DFT results

When Al$_5$P$_4$As (space group Imm2, no. 44) is calculated with PBEsol (remark: doubtful), the static permittivity is 10.7. When Zr$_2$VNb$_2$N$_5$ (space group R3m, no. 160) is calculated with PBEsol, the volume is 10.6 Å³ per atom. When TaSi$_3$C$_2$Ge$_2$ (space group P3m1, no. 156) is calculated with GFN1-xTB (tight binding), the volume is 16.4 Å³ per atom. We ran PBE on TaNbAsP (space group Imm2, no. 44) (pressure: 5 GPa) (remark: doubtful) and found that its mean Fermi velocity is 3.280 10⁵ m/s. When HfZr$_3$Si$_4$ (space group Pmm2, no. 25) is calculated with PBEsol, the volume is 17.6 Å³ per atom. When CuInPI (space group I2$_1$2$_1$2$_1$, no. 24) (+4.5% [010]/[001] shear strain) is calculated with HSE06 (remark: doubtful: the step to a band edge, which was taken from another method's bands, may not hold here), the calculated smallest direct gap is 1.074 eV. We ran RPBE on BaSr$_2$P$_2$O$_8$ (space group R-3m, no. 166) (ε$_{biax}$ = +4.5% in the (0001) plane) and found that its hole mass (harmonic mean over directions) is 2.362 m_e. We ran HSE06 on PtSnSe (space group P213) and found that its calculated band gap is 0.71 eV.